DFT results

Ag4CuAu3Sb4 (I-42m)
functional: TPSS
calculated band gap: 0.00 eV

Ni6SnSb (#187)
functional: vdW-DF2
density of states within about 0.2 eV of the Fermi level: 0.835 states/eV per atom
shear modulus (Hill average): 39.45 GPa
Young's modulus (Hill average): 106.6 GPa
elastic constant C11: 176.5 GPa
elastic constant C12: 86.51 GPa
elastic constant C13: 90.02 GPa